With DFT-PBEsol, we obtain for BaRh2Sn [R-3m] (uniaxially strained by -0.75% along [0001]) a mean density of states in a window of roughly ±0.2 eV centred on EF of 0.698 states/eV per atom, a mean Fermi velocity ⟨vF⟩ of 4.418 10⁵ m/s, a strain energy per atom of 0.356 meV per atom and a uniaxial stress (tension positive) of -0.614 GPa.
Calculations on Cs2NaAsBr5Cl [I4mm] with DFT-PBEsol yield a heat of formation of -1.41 eV per atom.
With r²SCAN+D3(BJ), we obtain for TiV2Sb [P42/mmc] a heat of formation of -0.33 eV per atom.
Calculations on In3P2N [I-4m2] with DFT-PBEsol yield a volume per atom of 21.7 Å3/atom.